lanthanum(III) sulfate in #15 | r2SCAN meta-GGA | static dielectric constant κ 9